| crystal | case | theory | remark | ΔBE(Zn 2p) relative to the Zn mean in the defect-free film [eV] |
|---|---|---|---|---|
| amorphous InGaZnO4 of low density (4.75 g/cm³) | Zn atom (with a share of the trapped electrons; neighbours O at 1.96, 1.98 and 2.12 Å; nearest metal In at 2.58 Å; 1.74 Å from the defect) at an O vacancy (charge 0; the missing O was bonded to 1 In, 1 Ga and 1 Zn; nearest metals In at 1.5 Å, Zn at 1.7 Å, Ga at 2.7 Å, Zn at 2.9 Å and Zn at 3.5 Å) | LAK ΔSCF on r2SCAN geometries | not checked against measurements; a learned potential made the glass; includes a lasting rearrangement of the glass | -0.78 |